Calculated properties

* CaIrF6 (Fm-3m): r2SCAN shifted to the HSE06 gap absorption coefficient at 589 nm from direct transitions 0.15 per μm, η_max of an ideal 0.5 μm thick solar cell (direct transitions only) 2.4 %